Calculations on Tl₃Cd₂I₇ (No. 55) with hybrid DFT (HSE06) yield a theoretical band-gap energy of 2.32 eV.